* bare Si(100), with buckled dimers (p(2×2)) versus amorphous Si3N4 with 4.3 NH2 and 4.3 NH per nm², initial uptake of methylsilane with no inhibitor, precursor at 10 Pa: transition-state theory on rev-vdW-DF2//r²SCAN+rVV10 (no better than guessing on published processes) (remark: this method missed its lab check on sticking probabilities; first steps on ideal surfaces, not a film's selectivity; one patch of a glass that a learned potential made; the limits are for a further step that takes 1 s or no time; the slab has a lower form; this approach missed its lab check on selectivity; uptake on bare Si may be too low) lower bound of the common logarithm of the bare Si to Si₃N₄ uptake-rate ratio at T = 600 °C 6.8, upper-bound log10 relative uptake rate on clean, unpassivated Si with respect to Si₃N₄ at 600 °C 8.4